{"compound": "Sn₄GeTe₄Se", "space_group": "R3m", "method": "r2SCANh", "theoretical energy gap [eV]": 0.5}
{"compound": "CsLi₂BS₃", "space_group": "Pnma", "method": "HSE06", "theoretical energy gap [eV]": 4.2}
{"compound": "cinnabar-type cadmium telluride", "method": "HSE06+D3", "theoretical energy gap [eV]": 1.1, "observed": "CdTe (F-43m): band gap 1.56 eV (0 K)"}
{"compound": "zinc indium sulfide Zn₂In₂S₅", "space_group": "R3m", "method": "optB86b-vdW", "theoretical energy gap [eV]": 0.1, "observed": "band gap 2.62 eV (IIIa, 300 K, direct, E perpendicular to c, reflection)"}